DFT results

## peroxide center from intrinsic hole trapping (q = +2) in low-density amorphous InGaZnO₄ at 5.53 g/cc, on atoms within a few Å of an O site at the VBM, initially bonded to Ga (1.84 Å), Zn (1.87 Å) and Zn (1.91 Å)
HISS results
remark: a learned potential made the glass; not checked against measurements, and a related check on crystals missed; one site in one model
Ec − ε(0/2+): 2.23 eV
ε(0/2+) − Ev: 1.33 eV